First-principles data

Crystal & Space group & System & Theory & Average DOS within approximately ±0.4 eV of the Fermi level [states/eV per atom] \\
\hline
cubic intermetallic V$_6$PtGa & Pm$\bar{3}$ & neutral vanadium vacancy defect, 32-atom supercell & MS-PBEl & 1.077 \\
orthorhombic Ca$_{20}$PbSb$_{11}$ (calcium lead antimonide) & Amm2 & - & r²SCAN & 0.247 \\